Relaxed structures from a DFT study of Ga on Hf's site near the interface of amorphous HfO2 on amorphous In3GaZn2O8

They can include metastable forms and reference structures, such as a clean host or a free molecule. Learned potentials proposed many of the starting structures, and made any amorphous part.

A periodic cell (Ga11Hf39In30O160Zn20, charge +1), relaxed in r2SCAN:
260
Lattice="11 0 0 0 11 0 0 0 26.6804" pbc="T T T"
In 1.692 9.248 0.246
O 4.312 5.697 0.315
O 5.046 0.007 0.52
Ga 0.832 4.066 0.747
O 3.445 8.243 0.705
In 9.608 1.811 0.945
O 10.501 5.374 0.902
Zn 5.06 1.877 1.099
O 0.393 7.766 1.109
O 6.978 5.285 1.442
Zn 6.889 7.375 1.441
O 7.4 9.643 1.495
O 8.839 7.326 1.56
In 9.602 9.374 1.786
O 0.559 2.595 1.905
O 0.683 10.2 1.889
In 1.853 0.945 2.024
O 1.926 5.027 1.996
In 4.834 9.491 1.956
In 3.642 6.476 2.103
Zn 7.208 0.392 2.33
In 8.87 5.253 2.331
O 3.555 2.148 2.42
Ga 0.719 6.44 2.398
O 9.221 0.391 2.475
O 6.417 2.259 2.517
Zn 5.928 4.106 2.509
O 9.128 3.187 2.752
O 5.359 7.594 2.754
O 3.108 10.396 2.934
Zn 3.015 3.78 3.315
O 2.103 7.324 3.282
O 4.581 5.009 3.483
O 5.761 10.685 3.548
O 10.491 5.91 3.658
In 1.521 9.228 3.707
Zn 4.233 0.844 3.83
O 10.252 9.073 3.88
Zn 7.752 2.434 3.975
In 10.977 3.384 3.977
O 0.685 1.263 4.239
O 7.872 5.613 4.231
In 9.937 0.113 4.513
In 5.75 6.579 4.666
In 9.226 7.364 4.675
O 1.839 3.916 4.809
O 7.995 0.682 4.939
O 7.269 8.091 4.863
In 6.626 9.935 5.334
O 3.487 1.351 5.477
O 9.774 3.649 5.634
O 7.035 3.095 5.677
O 3.824 6.911 5.678
O 1.839 9.284 5.76
Ga 8.07 4.652 5.855
In 1.529 1.196 6.217
In 2.598 5.262 6.216
O 4.731 9.713 6.339
O 6.303 5.511 6.365
O 10.66 0.055 6.51
Ga 3.346 8.466 6.532
O 9.884 7.951 6.55
Ga 4.242 0.421 6.893
Zn 5.482 3.593 6.871
In 7.617 1.433 6.96
Zn 0.309 9.182 6.974
O 7.456 10.358 7.21
O 5.553 1.574 7.412
O 8.813 5.326 7.439
O 3.807 4.231 7.504
O 1.001 5.547 7.464
In 10.567 3.99 7.658
O 2.716 0.322 7.892
O 0.845 2.275 7.92
Ga 9.139 7.064 7.939
O 9.068 2.334 8.082
Zn 6.363 6.071 8.172
O 2.85 8.098 8.278
In 10.311 0.59 8.555
O 6.328 4.09 8.799
O 7.532 7.565 8.753
O 0.492 9.771 8.856
Zn 1.462 6.732 8.965
In 7.02 9.687 9.1
Zn 2.137 1.951 9.344
O 10.411 7.036 9.284
Zn 5.404 1.312 9.417
In 2.63 9.818 9.508
In 4.309 4.469 9.554
O 4.955 10.38 9.605
O 7.274 1.205 9.702
In 8.009 3.366 9.749
O 9.05 10.038 9.733
O 10.042 4.256 9.793
O 5.274 6.438 9.821
O 3.985 2.451 9.892
O 2.648 5.66 10.234
Ga 10.511 8.809 10.253
O 10.43 1.213 10.511
O 2.317 0.467 10.742
O 1.343 8.029 10.707
Ga 9.803 5.921 10.776
In 7.009 7.077 10.998
In 3.758 7.229 11.063
In 8.524 0.574 11.243
O 1.659 2.974 11.196
O 8.006 5.272 11.165
O 6.647 9.108 11.178
O 9.166 7.672 11.337
In 10.609 3.048 11.569
O 3.535 9.168 11.632
Ga 5.144 10.138 11.573
Zn 0.759 0.399 11.831
O 8.499 2.702 11.764
In 3.564 1.928 11.935
O 4.064 4.087 12.091
In 2.041 4.807 12.106
O 10.811 9.707 12.075
O 5.439 0.897 12.243
O 10.879 5.261 12.176
O 5.383 6.792 12.538
In 1.363 8.379 12.784
Zn 8.075 4.228 12.896
O 10.834 1.53 13.147
In 9.135 8.813 13.098
O 8.087 10.726 13.052
Ga 5.004 5.12 13.244
O 2.567 6.607 13.225
O 2.634 1.016 13.598
O 5.215 9.864 13.69
O 6.428 4.144 13.805
O 10.722 7.54 13.882
O 1.242 3.958 13.967
Zn 5.863 8.054 14.002
O 7.724 7.745 14.097
Hf 6.372 0.427 14.219
O 9.219 4.624 14.408
Hf 10.992 5.622 14.364
Zn 3.397 10.38 14.355
Zn 9.778 0.738 14.647
Hf 1.185 2.06 14.68
O 2.241 8.793 14.706
O 4.336 5.315 14.989
O 5.231 1.97 15.075
Hf 3.154 6.983 15.32
O 8.094 0.44 15.408
O 0.497 10.979 15.379
Zn 8.3 6.748 15.571
O 10.428 2.438 15.664
O 4.898 7.999 15.708
Hf 5.847 3.932 15.769
O 1.497 5.949 15.843
O 2.476 2.401 16.224
O 5.837 10.778 16.189
O 10.003 5.98 16.26
O 3.14 10.721 16.33
O 7.507 2.833 16.383
Hf 9.273 3.891 16.419
O 6.972 5.489 16.391
Hf 1.359 9.748 16.632
Hf 4.335 1.266 16.796
O 7.649 7.993 17.079
Hf 5.846 8.96 17.226
Hf 7.854 0.941 17.321
O 4.661 3.462 17.347
O 2.52 7.841 17.319
O 10.808 8.295 17.392
O 0.165 4.135 17.585
O 9.561 10.694 17.636
Hf 0.609 6.399 17.653
Hf 2.064 3.334 17.921
O 8.65 4.657 18.225
O 5.968 1.341 18.266
O 9.277 2.075 18.274
Hf 7.112 6.039 18.359
O 5.302 7.406 18.431
Hf 9.064 8.853 18.356
O 7.26 10.142 18.542
O 1.398 10.615 18.484
O 3.395 1.873 18.657
O 2.2 5.231 18.711
O 4.571 9.886 18.71
O 0.917 2.138 19.072
Hf 10.583 0.549 19.213
Hf 3.48 8.082 19.206
Hf 5.276 3.037 19.447
Hf 10.089 3.651 19.43
O 6.009 4.861 19.378
O 10.686 5.851 19.52
O 8.376 7.208 19.512
Ga 5.862 10.977 19.671
O 1.426 7.747 19.78
O 10.009 9.548 20.01
Hf 2.666 0.558 20.061
O 6.879 2.474 20.497
Hf 1.526 5.775 20.64
O 3.65 6.644 20.611
O 4.619 1.028 20.669
O 9.92 1.858 20.728
O 8.774 4.45 20.749
O 3.024 9.576 20.769
O 0.8 0.101 20.981
O 0.557 3.963 21.012
O 4.283 3.706 21.107
Hf 9.309 6.312 21.15
Hf 0.677 9.056 21.247
O 6.73 10.471 21.335
O 2.384 1.883 21.638
O 0.096 6.95 21.911
O 5.961 9.29 21.852
Hf 7.508 3.495 22.024
Hf 0.43 2.101 22.057
O 8.085 7.563 22.148
Hf 4.402 5.518 22.172
O 6.409 5.202 22.386
O 2.287 5.666 22.513
Hf 4.179 2.164 22.636
Hf 3.918 9.174 22.702
O 10.094 9.387 22.741
Hf 8.001 9.474 22.68
O 1.93 8.601 22.857
O 4.107 0.087 23.141
O 8.841 5.296 23.085
O 6.186 2.347 23.246
O 4.796 7.369 23.25
O 8.861 2.585 23.316
O 4.048 4.072 23.584
O 0.624 0.628 23.698
O 0.433 3.206 23.787
Hf 7.278 6.529 23.833
Hf 1.338 6.862 23.831
O 8.548 10.903 24.18
O 7.307 8.58 24.325
O 3.23 1.9 24.578
Hf 9.723 4.163 24.559
Hf 10.45 10.226 24.628
Hf 7.496 1.696 24.699
O 6.109 0.148 24.91
O 10.929 5.881 24.894
O 3.75 9.207 24.852
O 5.753 5.778 25.011
O 2.798 6.293 25.035
O 0.543 8.487 25.216
Hf 4.106 0.156 25.282
Hf 1.156 1.864 25.269
O 8.046 3.482 25.535
O 8.415 6.196 25.505
Hf 3.85 4.259 25.564
Hf 4.473 7.349 25.611
O 10.798 0.537 26.149
Hf 7.261 9.88 26.11
O 10.603 3.09 26.193
O 9.265 9.142 26.207
O 5.298 3.095 26.312
O 2.148 3.498 26.273
Zn 6.74 4.651 26.328
Hf 10.023 7.098 26.345
O 2.355 0.311 26.494
O 7.919 0.924 26.631
O 6.013 8.28 26.581

A periodic cell (Ga11Hf39In30O160Zn20, charge -1), relaxed in r2SCAN:
260
Lattice="11 0 0 0 11 0 0 0 26.6804" pbc="T T T"
In 1.732 9.235 0.249
O 4.372 5.716 0.342
O 5.072 0.002 0.527
Ga 0.868 4.067 0.729
O 3.476 8.242 0.738
In 9.657 1.825 0.941
O 10.53 5.38 0.913
Zn 5.078 1.871 1.081
O 0.405 7.784 1.132
O 7.021 5.291 1.431
Zn 6.92 7.38 1.42
O 7.428 9.64 1.477
O 8.866 7.33 1.598
In 9.623 9.382 1.785
O 0.599 2.602 1.911
O 0.712 10.21 1.894
In 1.901 0.944 1.968
O 1.956 5.04 1.977
In 4.875 9.492 1.957
In 3.666 6.494 2.111
Zn 7.231 0.421 2.239
In 8.898 5.251 2.341
O 3.583 2.153 2.419
Ga 0.737 6.439 2.396
O 9.245 0.4 2.475
O 6.434 2.274 2.509
Zn 5.932 4.117 2.454
O 9.156 3.188 2.765
O 5.396 7.597 2.764
O 3.139 10.4 2.935
Zn 3.036 3.789 3.298
O 2.116 7.323 3.297
O 4.608 5.011 3.475
O 5.799 10.709 3.529
O 10.518 5.908 3.668
In 1.54 9.237 3.69
Zn 4.252 0.846 3.832
O 10.268 9.082 3.884
Zn 7.754 2.427 3.966
In 0.001 3.381 3.987
O 7.894 5.617 4.24
O 0.692 1.278 4.266
In 9.95 0.122 4.51
In 5.774 6.577 4.667
In 9.244 7.369 4.664
O 1.863 3.947 4.79
O 8.013 0.692 4.947
O 7.288 8.094 4.882
In 6.644 9.947 5.314
O 3.5 1.347 5.482
O 9.792 3.654 5.643
O 7.046 3.097 5.677
O 3.838 6.917 5.672
O 1.844 9.305 5.748
Ga 8.086 4.649 5.859
In 1.538 1.156 6.23
In 2.608 5.271 6.219
O 4.743 9.716 6.319
O 6.314 5.514 6.373
O 10.653 0.043 6.518
O 9.899 7.936 6.549
Ga 3.351 8.477 6.516
Ga 4.259 0.418 6.902
Zn 5.495 3.596 6.88
In 7.624 1.432 6.961
Zn 0.318 9.175 6.975
O 7.453 10.358 7.205
O 5.563 1.58 7.423
O 8.817 5.319 7.446
O 3.821 4.245 7.507
O 1.008 5.537 7.468
In 10.572 3.982 7.672
O 2.728 0.299 7.889
O 0.851 2.262 7.919
Ga 9.133 7.061 7.936
O 9.071 2.33 8.085
Zn 6.354 6.068 8.186
O 2.83 8.099 8.247
In 10.308 0.582 8.568
O 7.526 7.565 8.745
O 6.329 4.084 8.807
O 0.491 9.766 8.853
Zn 1.463 6.729 8.972
In 7.021 9.687 9.101
O 10.399 7.025 9.28
Zn 5.411 1.313 9.439
Zn 2.12 1.944 9.36
In 2.637 9.796 9.517
In 4.306 4.465 9.568
O 4.971 10.381 9.591
O 7.283 1.198 9.716
O 9.049 10.036 9.732
In 8.01 3.356 9.763
O 10.035 4.242 9.799
O 5.268 6.434 9.838
O 3.976 2.445 9.889
O 2.638 5.648 10.229
Ga 10.504 8.802 10.251
O 10.421 1.215 10.521
O 2.3 0.458 10.73
O 1.323 8.021 10.691
Ga 9.788 5.911 10.777
In 7.001 7.076 11.022
In 3.749 7.187 11.13
O 1.642 2.962 11.19
O 7.994 5.264 11.172
O 6.661 9.115 11.176
In 8.528 0.565 11.274
O 9.155 7.665 11.334
In 10.593 3.04 11.612
O 3.536 9.16 11.565
Ga 5.147 10.128 11.582
O 8.479 2.699 11.777
Zn 0.759 0.393 11.856
In 3.549 1.921 11.94
O 4.06 4.087 12.085
In 2.024 4.788 12.111
O 10.795 9.699 12.061
O 5.424 0.903 12.228
O 10.866 5.251 12.167
O 5.397 6.79 12.555
In 1.337 8.355 12.771
Zn 8.036 4.218 12.92
In 9.126 8.803 13.107
O 8.094 10.725 13.092
O 10.779 1.497 13.154
O 2.587 6.601 13.154
Ga 4.976 5.124 13.267
O 2.58 0.985 13.562
O 5.197 9.853 13.642
O 6.392 4.143 13.829
O 1.202 3.915 13.946
O 10.706 7.518 13.861
Zn 5.856 8.056 14.047
O 7.716 7.723 14.089
Hf 6.338 0.435 14.249
Zn 3.381 10.369 14.346
O 9.216 4.583 14.403
Hf 10.966 5.602 14.37
O 2.233 8.778 14.645
Zn 9.722 0.707 14.7
Hf 1.135 2.017 14.695
O 4.299 5.332 14.99
O 5.204 1.975 15.083
Hf 3.127 7.02 15.356
O 0.428 10.921 15.381
O 8.021 0.484 15.463
Zn 8.279 6.798 15.628
O 10.403 2.42 15.673
O 4.871 8.008 15.718
Hf 5.798 3.946 15.806
O 1.472 5.923 15.81
O 5.75 10.738 16.122
O 2.419 2.356 16.218
O 9.985 5.995 16.237
O 3.079 10.719 16.286
O 7.492 2.889 16.378
Hf 9.267 3.901 16.438
O 6.92 5.523 16.391
Hf 1.345 9.728 16.675
Hf 4.299 1.247 16.808
O 7.611 8.031 17.086
O 2.431 7.839 17.246
O 4.503 3.513 17.302
Hf 5.768 9.021 17.278
Hf 7.778 1.011 17.389
O 10.744 8.316 17.422
O 0.168 4.163 17.572
Hf 0.634 6.448 17.647
O 9.441 10.729 17.726
Hf 2.09 3.366 17.896
O 5.933 1.447 18.11
O 8.648 4.708 18.224
O 9.266 2.146 18.255
Hf 7.061 6.055 18.357
O 5.284 7.402 18.434
Hf 8.989 8.874 18.405
O 1.317 10.67 18.47
O 4.422 9.943 18.603
O 7.121 10.105 18.621
O 3.392 1.897 18.67
O 2.186 5.242 18.707
O 0.918 2.177 19.07
Hf 10.539 0.604 19.227
O 5.965 4.8 19.277
Hf 5.29 2.947 19.425
Hf 10.101 3.714 19.422
Hf 3.635 8.138 19.439
O 10.696 5.901 19.519
O 8.331 7.214 19.524
O 1.512 7.748 19.777
Hf 2.624 0.595 20.038
O 10.032 9.509 20.035
Ga 5.847 10.476 20.155
O 6.921 2.518 20.459
Hf 1.546 5.798 20.642
O 4.653 0.932 20.665
O 9.899 1.955 20.715
O 3.628 6.513 20.668
O 8.793 4.513 20.768
O 2.751 9.68 20.803
O 5.074 8.88 20.929
O 0.715 0.192 20.976
O 0.573 3.984 21.013
Hf 9.309 6.375 21.149
O 4.363 3.633 21.152
Hf 0.718 9.092 21.22
O 7.209 10.607 21.403
O 2.409 1.875 21.654
O 0.113 6.976 21.91
Hf 0.435 2.133 22.03
Hf 7.523 3.496 21.991
O 8.05 7.626 22.124
Hf 4.411 5.438 22.218
O 6.432 5.216 22.367
Hf 4.233 2.078 22.62
O 2.272 5.612 22.553
Hf 3.932 9.098 22.602
Hf 8.168 9.562 22.652
O 10.221 9.428 22.786
O 1.977 8.542 22.858
O 8.858 5.369 23.119
O 4.251 10.988 23.12
O 6.232 2.359 23.255
O 8.907 2.607 23.296
O 4.802 7.321 23.316
O 4.055 4.004 23.624
O 0.65 0.646 23.71
O 0.48 3.22 23.786
Hf 7.257 6.601 23.803
Hf 1.366 6.841 23.831
O 7.235 8.671 24.263
O 8.619 10.928 24.265
O 3.242 1.793 24.534
Hf 9.767 4.164 24.513
Hf 7.544 1.716 24.697
Hf 10.516 10.24 24.667
O 6.149 0.204 24.947
O 10.931 5.889 24.909
O 3.75 9.177 24.888
O 5.768 5.752 25.004
O 2.809 6.273 25.081
O 0.579 8.486 25.243
Hf 4.147 0.098 25.264
Hf 1.212 1.869 25.251
O 8.107 3.506 25.53
O 8.379 6.329 25.518
Hf 3.905 4.288 25.589
Hf 4.496 7.353 25.594
Hf 7.292 9.88 26.072
O 10.863 0.562 26.184
O 10.65 3.114 26.184
O 9.297 9.148 26.217
O 5.342 3.116 26.335
O 2.217 3.474 26.287
Zn 6.806 4.689 26.302
Hf 10.036 7.102 26.348
O 2.401 0.299 26.512
O 6.042 8.281 26.57
O 7.945 0.955 26.667

A periodic cell (Ga11Hf39In30O160Zn20, charge +1), relaxed in r2SCAN:
260
Lattice="11 0 0 0 11 0 0 0 26.6804" pbc="T T T"
O 4.316 5.672 0.329
In 1.703 9.217 0.257
O 5.05 10.987 0.52
Ga 0.844 4.047 0.741
O 3.459 8.218 0.71
In 9.616 1.8 0.939
O 10.507 5.35 0.908
Zn 5.068 1.858 1.096
O 0.401 7.739 1.112
O 6.982 5.261 1.443
Zn 6.894 7.35 1.451
O 7.41 9.627 1.504
O 8.844 7.303 1.556
In 9.61 9.355 1.79
O 0.563 2.575 1.896
O 0.69 10.18 1.888
In 1.86 0.927 2.009
O 1.93 5.006 2
In 4.847 9.475 1.96
In 3.646 6.456 2.115
Zn 7.22 0.382 2.333
In 8.874 5.239 2.338
O 3.558 2.135 2.413
Ga 0.724 6.418 2.405
O 9.232 0.379 2.471
O 6.424 2.248 2.512
Zn 5.926 4.094 2.517
O 9.135 3.174 2.754
O 5.364 7.577 2.759
O 3.114 10.38 2.928
Zn 3.019 3.757 3.326
O 2.105 7.309 3.287
O 4.582 4.994 3.496
O 5.767 10.676 3.546
O 10.492 5.9 3.664
In 1.525 9.216 3.706
Zn 4.233 0.829 3.826
O 10.254 9.064 3.881
Zn 7.753 2.433 3.976
In 10.978 3.374 3.978
O 0.687 1.26 4.236
O 7.87 5.612 4.232
In 9.94 0.108 4.509
In 5.751 6.578 4.676
In 9.228 7.358 4.683
O 1.838 3.911 4.815
O 7.997 0.682 4.936
O 7.271 8.089 4.87
In 6.629 9.935 5.337
O 3.488 1.356 5.467
O 9.772 3.652 5.634
O 7.031 3.101 5.673
O 3.823 6.918 5.678
O 1.837 9.291 5.756
Ga 8.068 4.654 5.858
In 1.528 1.205 6.213
In 2.591 5.271 6.217
O 4.731 9.722 6.336
O 6.303 5.517 6.377
O 10.658 0.065 6.507
Ga 3.345 8.476 6.53
O 9.883 7.964 6.553
Ga 4.242 0.431 6.888
Zn 5.479 3.606 6.878
In 7.615 1.441 6.956
Zn 0.31 9.194 6.975
O 7.45 10.369 7.212
O 5.55 1.588 7.41
O 8.816 5.343 7.433
O 3.803 4.248 7.509
O 0.997 5.562 7.467
In 10.563 4.004 7.658
O 2.715 0.335 7.886
O 0.841 2.288 7.912
Ga 9.133 7.081 7.941
O 9.06 2.349 8.082
Zn 6.358 6.087 8.185
O 2.84 8.116 8.271
In 10.309 0.608 8.551
O 6.318 4.111 8.805
O 7.525 7.58 8.755
O 0.486 9.791 8.852
Zn 1.461 6.753 8.967
In 7.013 9.702 9.103
Zn 2.134 1.968 9.334
O 10.402 7.057 9.289
Zn 5.395 1.329 9.414
In 2.626 9.83 9.51
In 4.299 4.497 9.559
O 4.948 10.397 9.608
O 7.263 1.221 9.704
In 7.999 3.38 9.749
O 9.044 10.057 9.73
O 10.026 4.276 9.79
O 5.268 6.461 9.848
O 3.98 2.475 9.888
O 2.644 5.691 10.238
Ga 10.502 8.832 10.251
O 10.424 1.235 10.506
O 2.308 0.488 10.729
O 1.337 8.062 10.7
Ga 9.786 5.942 10.775
In 6.999 7.101 11.018
In 3.755 7.243 11.113
In 8.522 0.592 11.241
O 1.651 3.001 11.185
O 7.993 5.291 11.173
O 6.648 9.137 11.181
O 9.15 7.692 11.344
In 10.599 3.071 11.563
O 3.53 9.196 11.643
Ga 5.143 10.157 11.576
Zn 0.755 0.423 11.828
O 8.487 2.72 11.763
In 3.551 1.954 11.925
O 4.063 4.116 12.093
In 2.032 4.828 12.104
O 10.796 9.734 12.07
O 10.872 5.288 12.167
O 5.42 0.918 12.254
O 5.398 6.834 12.582
In 1.345 8.398 12.776
Zn 8.054 4.239 12.899
O 10.819 1.557 13.138
In 9.118 8.841 13.101
O 8.075 10.754 13.053
O 2.581 6.636 13.196
Ga 4.996 5.152 13.252
O 2.599 1.037 13.567
O 5.214 9.882 13.706
O 6.414 4.173 13.829
O 10.708 7.567 13.871
O 1.228 3.978 13.958
Zn 5.85 8.079 14.096
Hf 6.358 0.457 14.22
O 7.718 7.812 14.155
Hf 10.969 5.649 14.348
Zn 3.382 10.403 14.296
O 9.221 4.621 14.394
Zn 9.762 0.764 14.627
Hf 1.167 2.088 14.672
O 2.232 8.808 14.69
O 4.326 5.355 14.995
O 5.218 2.001 15.102
Hf 3.143 7.016 15.332
O 8.076 0.512 15.39
O 0.454 10.975 15.364
O 10.423 2.454 15.67
Zn 8.282 6.856 15.654
Hf 5.829 3.977 15.786
O 1.473 5.973 15.813
O 4.86 8.056 15.795
O 2.474 2.422 16.204
O 9.977 6.026 16.238
O 3.109 10.769 16.244
O 5.858 10.811 16.214
O 7.496 2.894 16.379
Hf 9.268 3.931 16.403
O 6.938 5.554 16.41
Hf 1.363 9.763 16.593
Hf 4.308 1.268 16.798
O 7.602 8.082 17.169
Hf 7.824 0.991 17.301
O 2.454 7.812 17.302
O 4.594 3.549 17.366
O 10.774 8.314 17.42
Hf 5.753 9.071 17.351
O 0.164 4.188 17.544
Hf 0.597 6.418 17.64
O 9.496 10.707 17.651
Hf 2.057 3.363 17.894
O 5.952 1.441 18.218
O 8.662 4.704 18.208
O 9.247 2.101 18.273
Hf 7.105 6.082 18.378
Hf 9.063 8.873 18.4
O 1.394 10.645 18.433
O 5.304 7.411 18.504
O 4.29 9.861 18.552
O 3.374 1.893 18.656
O 2.196 5.253 18.7
O 7.199 10.274 18.723
O 0.857 2.191 18.997
Hf 10.599 0.56 19.186
Hf 3.449 8.057 19.181
Hf 5.217 3.075 19.386
Hf 10.113 3.656 19.397
O 6.092 4.816 19.42
O 10.69 5.836 19.529
O 8.392 7.204 19.541
O 1.405 7.75 19.795
Hf 2.766 0.436 20.001
Ga 6.297 0.445 19.96
O 10.01 9.576 20.044
O 6.895 2.275 20.445
Hf 1.533 5.771 20.647
O 3.631 6.595 20.626
O 4.657 1.009 20.657
O 9.956 1.824 20.727
O 8.766 4.391 20.73
O 3.076 9.507 20.792
O 0.875 0.072 20.926
O 0.582 3.944 20.998
O 4.326 3.683 21.108
Hf 9.317 6.262 21.157
Hf 0.687 9.047 21.271
O 2.435 1.836 21.571
O 6.793 10.662 21.645
O 0.098 6.918 21.925
O 6.053 9.374 21.853
Hf 0.495 2.072 22.014
Hf 7.509 3.431 21.994
Hf 4.405 5.496 22.18
O 8.087 7.512 22.156
O 6.42 5.129 22.394
O 2.289 5.625 22.526
Hf 4.174 2.134 22.632
Hf 3.969 9.139 22.693
Hf 8.052 9.419 22.726
O 10.137 9.348 22.766
O 1.966 8.567 22.863
O 4.122 0.054 23.136
O 8.847 5.248 23.068
O 6.188 2.307 23.213
O 4.873 7.338 23.219
O 8.826 2.563 23.297
O 4.048 4.037 23.584
O 0.65 0.597 23.684
O 0.426 3.164 23.76
Hf 7.278 6.479 23.827
Hf 1.352 6.837 23.832
O 8.58 10.87 24.217
O 7.344 8.531 24.355
O 3.23 1.862 24.567
Hf 9.727 4.137 24.551
Hf 10.485 10.207 24.647
Hf 7.494 1.66 24.691
O 3.788 9.167 24.845
O 6.122 0.112 24.913
O 10.942 5.849 24.896
O 5.755 5.742 25.021
O 2.827 6.276 25.024
O 0.563 8.458 25.226
Hf 4.116 0.121 25.278
Hf 1.168 1.849 25.251
O 8.058 3.439 25.533
O 8.431 6.14 25.494
Hf 3.868 4.242 25.563
Hf 4.492 7.324 25.632
Hf 7.283 9.857 26.121
O 10.818 0.53 26.15
O 10.617 3.077 26.181
O 9.289 9.118 26.224
O 5.311 3.063 26.298
O 2.161 3.48 26.264
Zn 6.762 4.616 26.332
Hf 10.031 7.066 26.348
O 2.366 0.274 26.487
O 7.927 0.903 26.633
O 6.03 8.258 26.592
